C dangling bond (backed by three C, a C on a Si site of the top layer) with added H near the interface of SiO2 on the polar faces of 4H-SiC (model 4), 1.1 Å into the 4H-SiC from interface 1, the Si face, (0001), of 4H-SiC against SiO2 by r²SCAN (remark: one site in one model; a lower structure may be missing; the same calculation in HSE06 missed its lab check) => passivation energy E_pass vs. H2 molecules at E_F = E_v + E_g/2 of 4H-SiC (exothermic if negative) -1.72 eV